Calculated properties

Crystal & Case & Functional & Remark & Adsorbate–surface Cl–Al bond length [angstrom] & Shortest H···acceptor distance among hydrogen bonds accepted from O [angstrom] & Vertical offset Δz from the highest non-H atom of the pre-adsorption surface [angstrom] \\
\hline
hydroxylated (1-102) surface of α-Al2O3 with OH coverages of 4.1 nm⁻² (terminal) and 4.1 nm⁻² (bridging) & Cl atom (bonded to Al of the surface; accepting 2 H bonds from O) of reacted SiMe3Cl (split into C3H9Si (on O) and Cl (on Al)), coverage 0.82 per nm² & r2SCAN+rVV10 & other products may be lower & 2.31 & 1.86 & 0.7 \\